First-principles data

When Co at the Σ13 (510)[001] STGB in fcc Cu (one solute atom per 0.98 nm²) is calculated with DFT-PBEsol (remark: only its sign in r2SCAN was checked against measurements), the Rice-Wang change in work of separation per solute atom, solute left in its as-cleaved position (negative if embrittling) is 0.25 eV.
When the gas-phase addition MoO2F2 + CH3OH → Mo(OHCH2O)(OH)F2 is calculated with PW6B95-D3(BJ) on a saddle from the learned potential OrbMol-v2 (remark: not checked against measurements; DFT didn't confirm this saddle), the Eel(TS) − ΣE_el(isolated reactants) for the singlet path is 264.4 kJ mol⁻¹.
When an isolated neutral Xe–Ba atom pair (lowest electronic state found, relative to the separate atoms) is calculated with scalar-relativistic CCSD(T) (remark: not checked against measurements), the E_int at R = 2.6 Å is 2.650 eV, the E_int at R = 2.8 Å is 1.463 eV, the E_int at R = 3 Å is 0.827 eV, the E_int at R = 3.25 Å is 0.435 eV, the E_int at R = 3.5 Å is 0.251 eV and the E_int at R = 3.75 Å is 0.155 eV.
We ran DFT-r2SCAN on ruthenium at the hafnium position in baddeleyite-type HfO2 (net spin 2 μB at charge 0 and 1 μB at charge -1) (remark: this method missed its lab check) and found that its (0/-) CTL above the VBM is 2.22 eV and its (0/-) CTL below the CBM is 2.36 eV.
When an ordered monolayer of the amine C6H7N (R-NH2 → RNH2*, R = phenyl) on bare (0001) surface of α-Al2O3 (5.11 molecules per nm², 2 per cell) is calculated with rev-vdW-DF2 (remark: this kind of calculation missed its lab check), the coating thickness t (highest atom of the surface before coating to highest atom of the monolayer, H ignored) is 5.6 angstrom.
We ran binary-encounter-Bethe (BEB) theory on Hartree-Fock orbitals with an ωB97M-V threshold on gaseous GeCl2 (name: germanium dichloride) (remark: not checked against measurements) and found that its total electron-impact ionization cross section Q_ion(12 eV) is 0.244 Å², its total electron-impact ionization cross section Q_ion(15 eV) is 1.49 Å², its total electron-impact ionization cross section Q_ion(20 eV) is 3.97 Å², its total electron-impact ionization cross section Q_ion(30 eV) is 7.08 Å², its total electron-impact ionization cross section Q_ion(50 eV) is 9.32 Å² and its total electron-impact ionization cross section Q_ion(70 eV) is 9.57 Å².
When the reaction Si-H* + SiH2I2 → Si-SiH2I* + HI (ligand exchange on a hydrogen-ended surface) on Si(100)-(2×1):H, one H per surface dimer atom (1.18 nm² cell) is calculated with transition-state theory on ωB97M-V//r2SCAN+rVV10 with a CCSD(T) cluster correction (remark: not checked against measurements), the common logarithm of the rate constant in s⁻¹ for the adsorbed reactant to cross the barrier at 300 °C is -1.8 and the common logarithm of the rate constant in s⁻¹ for the adsorbed reactant to cross the barrier at 400 °C is 0.4.
When the etch step (*Si)Si(OH)3 + H2O(g) → *SiH + Si(OH)4(g) (H2O breaking the last Si-Si back bond; once the site has reacted with 2 H2O) on (100) surface of Si0.5Ge0.5 in the 2×1 reconstruction with one H at each end of every dimer (at the Si that starts bonded to O at 1.63, O at 1.64, O at 1.65 and Si at 2.36 Å, whose 2.36 Å bond breaks, 1.22 nm² cell) is calculated with r2SCAN+rVV10 (remark: one random arrangement of the alloy), the ZPE(TS) − ZPE(adsorbed reactant) is 0.00 eV, the zero-point energy difference, transition state minus isolated reactants is 0.10 eV and the zero-point contribution to the adsorption energy of the reactant is 0.1 eV.
When cubic Ir [#225] (in tension along [111], other stresses relaxed) is calculated with DFT-r2SCAN (remark: past the first instability in r2SCAN), the interatomic distance for the most elongated Ir–Ir neighbor pair under 10% tensile strain is 2.889 angstrom, the interatomic distance for the most elongated Ir–Ir neighbor pair under 12.5% tensile strain is 2.933 angstrom, the interatomic distance for the most elongated Ir–Ir neighbor pair under 15% tensile strain is 2.978 angstrom, the interatomic distance for the most elongated Ir–Ir neighbor pair under 17.5% tensile strain is 3.023 angstrom, the interatomic distance for the most elongated Ir–Ir neighbor pair under 20% tensile strain is 3.069 angstrom and the interatomic distance for the most elongated Ir–Ir neighbor pair under 22.5% tensile strain is 3.115 angstrom.
We ran RPBE//rev-vdW-DF2 on the reaction NH2NH* → NH2N* + H* on Hf/N-terminated HfN(100) (remark: the program warned about an electronic state) and found that its Ea from the adsorbed reactant is 1.92 eV.
When the reaction HfH2* + F* + H2(g) → HfH3* + HF(g) at a top Hf atom (originally bonded to 6 F) on amorphous-phase HfF4 (1.39 nm² cell) is calculated with r2SCAN+rVV10 (remark: not checked against measurements; includes a rearrangement of the surface; one site of one small amorphous model), the ligand uptake energy (negative = exothermic) is 2.08 eV.
We ran ωB97M(2)//PBE0-D3(BJ) on the gas-phase reaction SeCl2 + NH3 → SeCl(NH2) + HCl (remark: not checked against measurements; the barrier from the reactants' complex may be much higher) and found that its single-step enthalpy barrier at 298 K from separated reactants is 12.1 kJ mol⁻¹.
When interstitial oxygen in amorphous indium gallium zinc oxide (In:Ga:Zn = 1:1:2) (at a site where it rests at charge 0 as a peroxide ion, with O bonded to In at 2.17 Å, Zn at 2.25 Å, In at 2.31 Å, and O bonded to Zn at 1.95 Å, In at 2.12 Å) is calculated with DFT-r2SCAN (remark: a learned potential made the glass; not checked against measurements, and a related check on crystals missed; one site in one model), the (0/2-) CTL above the VBM is 0.36 eV.
When polar orthorhombic (Pca21) Hf0.5Zr0.5O2 with Er on 6.25% of the cation sites and compensating vacancies on 1.56% of the O sites ((001) film at -2% biaxial strain, one quasi-random Hf15Zr15Er2O63 cell, single domain, axis 1 the long one and 3 along the polarization as counted from fluorite) is calculated with DFT-r2SCAN (remark: not checked against measurements), the elastic stiffness constant C11 is 427 GPa, the elastic stiffness constant C22 is 396 GPa, the elastic stiffness constant C33 is 416 GPa, the elastic stiffness constant C23 is 147 GPa, the elastic stiffness constant C13 is 136 GPa and the elastic stiffness constant C12 is 192 GPa.
When an O atom (neighbours Ga at 1.82 Å (which has 4 O), Zn at 1.97 Å (3 O), In at 2.09 Å (5 O); 2.41 Å from the defect) at an O vacancy (charge 0; the missing O was bonded to 1 In, 1 Ga and 1 Zn; nearest metals Zn at 1.7 Å, Ga at 1.7 Å, In at 2.5 Å, Ga at 2.6 Å and In at 2.9 Å) in InGaZnO4 (amorphous) (1 eV broadening, energy scale calibrated to ZnO's measured peak) is calculated with LAK with a full core hole on r2SCAN geometries (remark: not checked against measurements; a learned potential made the glass; includes a lasting rearrangement of the glass), the cross section at the 1st of 2 maxima in the O K-edge NEXAFS spectrum is 1.19 Mb and the absolute height of the 2nd of 2 peaks in the oxygen K-edge absorption spectrum is 0.43 Mb.
We ran harmonic transition-state theory on rev-vdW-DF2 on the elementary step WOF2* + * → WF2* + O* on W(110) (remark: this method missed its lab check on barriers; the barrier may be too low, as DFT didn't follow the whole path) and found that its log10 of the forward rate constant in s⁻¹ at 200 °C is 9.1, its log10 of the forward rate constant in s⁻¹ at 300 °C is 9.7, its log10 of the forward rate constant in s⁻¹ at 400 °C is 10.2, its log10 of the reverse rate coefficient in s⁻¹ per surface site at 300 °C, for unit coverages of the reacting species is 4.4 and its log10 of the probability of reaction per surface impingement from the gas at 300 °C is 0.0.
We ran r2SCAN-D4/SMD//B3LYP-D4 on the cleavage of the Si–O bond by aqueous F⁻ in the SiF3-OSi(OH)3 cluster model of SiO2 (3 further explicit waters, etchant at 1 mol/L, associative path) (remark: this method missed its lab check) and found that its TS4 Gibbs energy ΔG referenced to the separate reactants at 25 °C (Si–O bond rupture) is -15.1 kJ mol⁻¹ and its product-complex free energy at 25 °C, referenced to the free reactants is -33.5 kJ mol⁻¹.
When reacted W(CO)6 (split into C4O4W (on Rh) and 2 × CO (on Rh)) on Rh(111) (clean surface) (coverage 1.01 per nm²) is calculated with r2SCAN on r2SCAN+rVV10 geometries (remark: other products may be lower), the surface work function in the presence of the adsorbate is 5.83 eV.
When the etch step (*O)3SiF + HF(g) → (*O)2SiF2 + *OH (HF breaking the Si-O back bond) on amorphous SiO2 with 1.4 free OH per nm² (at the Si that starts bonded to F at 1.58, O at 1.63, O at 1.63 and O at 1.65 Å, whose 1.65 Å bond breaks, 1.45 nm² cell) is calculated with HSE06-D3(BJ)//r2SCAN+rVV10 (remark: one patch of a glass that a learned potential made; one site of one small amorphous model; the surface is metastable, as it has a lower form), the computed initial thin-slab band gap including surface states is 6.94 eV, the HOMO level of the slab before the etch step (E_vac = 0) is -8.98 eV and the LUMO level of the slab before the etch step (E_vac = 0) is -2.03 eV.
We ran CCSD(T)//ωB97X-D3(BJ) on the gas-phase dissociative ionization e⁻ + AsH2(OtBu) → AsH2 + OtBu⁺ (rearranged) + 2 e⁻ (remark: not checked against measurements) and found that its thermochemical threshold at 0 K is 8.79 eV.
When indium at the germanium position in rutile GeO2 (charge -1, no free-carrier scattering, 1e20 defects/cm³, averaged over directions) is calculated with r2SCAN + T-matrix and Boltzmann transport (remark: this method missed its lab check on dopants that give free carriers), the lattice thermal conductivity at 300 K with defect scattering from the mass difference only is 49.8 W/mK.
When Fe on S's site in free-standing monolayer 2H-MoS2 is calculated with dielectric-dependent range-separated hybrid r2SCAN (remark: such values missed their lab check), the (+/0) CTL above the VBM is 1.13 eV, the (+/0) CTL below the CBM is 1.62 eV, the position of the +1/0 defect transition level relative to E_vac is -5.52 eV, the (0/-) CTL above the VBM is 2.14 eV, the (0/-) CTL below the CBM is 0.62 eV and the position of the 0/-1 defect transition level relative to E_vac is -4.52 eV.
When the B interstitial at the (113) twin boundary of C54-type TiSi2 (one solute atom per 0.72 nm², with a the shortest axis and c the longest) is calculated with RPBE (remark: not checked against measurements), the most negative segregation energy from an interstitial site in bulk TiSi2 (negative if segregation is favoured) is -0.72 eV.
We ran scalar-relativistic r2SCAN on an isolated neutral Li–Sr atom pair (lowest electronic state found) and found that its energy of the second-lowest electron configuration found relative to the lowest at r = 0.1 Å is 0.35 eV, its energy of the second-lowest electron configuration found relative to the lowest at r = 0.125 Å is 0.57 eV, its energy of the second-lowest electron configuration found relative to the lowest at r = 0.15 Å is 0.68 eV, its energy of the second-lowest electron configuration found relative to the lowest at r = 0.2 Å is 0.66 eV, its energy of the second-lowest electron configuration found relative to the lowest at r = 0.25 Å is 0.61 eV and its energy of the second-lowest electron configuration found relative to the lowest at r = 0.3 Å is 0.82 eV.
When the gas-phase dissociative electron attachment e⁻ + Mo(SiMe3)F5 → MoF5 + SiMe3⁻ is calculated with r2SCAN-D4//ωB97X-D3(BJ) (remark: not checked against measurements; the neutral has a lower form), the thermochemical threshold at 0 K is 0.84 eV.
We ran r2SCAN + Landauer transport on the Cu(111) (fcc)/NiSi(010) (MnP-type) contact (listed from the bottom up, matched at 16:3 surface cells, strained by up to 2.4%, each crystal's close-packed rows turned from the last one's by 9°) (remark: this method missed its lab check on sharp joins of pure metals; an idealized interface) and found that its RA product is 0.787 fΩ m², its average reflection probability R for electrons incident from the lower Cu side is 57.0 %, its mean electron reflection probability, upper NiSi side is 18.5 % and its ballistic Landauer conductance per unit area is 0.4797 ×10¹⁵ S/m².
When Si on As's site next to Si on Ga's site in zinc-blende GaAs [F-43m] (charge 0, C3v symmetry, local vibrational mode: the 2nd highest of 4, 2-fold degenerate) is calculated with RPBE at r2SCAN's lattice, the ω_harm (64-site cell, 1 k-point) is 392 1/cm.
We ran LAK on r2SCAN geometries on an O atom (bonded to 2 In and 1 Zn; 2.52 Å from the defect) at an O vacancy (charge 0; the missing O was bonded to 3 In; nearest metals In at 1.3 Å, In at 2.2 Å, In at 3.0 Å, Zn at 3.3 Å and In at 3.3 Å) in amorphous 5:1:6 indium-gallium-zinc oxide (remark: such values missed their lab check; a learned potential made the glass; includes a lasting rearrangement of the glass) and found that its nuclear quadrupole coupling constant C_Q of ¹⁷O is 4.71 MHz.
We ran PBEsol ΔSCF on r2SCAN geometries on niobium at the gallium position in monoclinic Ga2O3 (charge +2, on the Ga site with 6 O at 1.94 to 2.07 Å, atom: O with 1 Nb at 1.90 Å and 2 Ga at 1.91 to 2.09 Å, 1.9 Å from the defect) (remark: such values missed their lab check) and found that its O 1s BE shift referenced to the same crystallographic site in the pristine host is 1.41 eV and its O 1s core-level binding energy shift relative to the average over O sites in the perfect crystal is 1.19 eV.
We ran ωB97M-V//r2SCAN+rVV10 on the reaction Li* + F* + Zn(C2H5)2(g) → Li(C2H5)* + ZnF(C2H5)(g) at a top Li atom (originally bonded to 5 F) on LiF(100) (1.18 nm² cell) (remark: not checked against measurements) and found that its ligand uptake energy (negative = exothermic) is 2.52 eV.
When the reaction Al(CH3)* + F* + Al(CH3)3(g) → Al(CH3)2* + AlF(CH3)2(g) at the added Al atom (originally bonded to 5 F) on α-AlF3(01-12) carrying one AlF3 adspecies (1.92 nm² cell) is calculated with RPBE//r2SCAN+rVV10 (remark: not checked against measurements), the ligand uptake energy (negative = exothermic) is -0.06 eV.
When the band of the antisymmetric C-H stretch of CH3 bonded to N (the 3rd highest in wavenumber of 3 such; 4 modes per cell) at the reacting site after the step N-H* + HfCp(NMe2)3 → N-Hf(C5H5)(NMe2)2* + HNMe2 on β-Si3N4(0001) with NH2 and NH coverages of 6.0 and 6.0 nm⁻² (1.5 nm² cell) is calculated with r2SCAN+rVV10 (remark: such values missed their lab check in r2SCAN+rVV10; the product may have lower forms), the intensity-weighted band centre (harmonic) is 2961 1/cm, the Morse-corrected vibrational frequency is 2829 1/cm and the harmonic wavenumber with deuterium substituted for hydrogen is 2189 1/cm.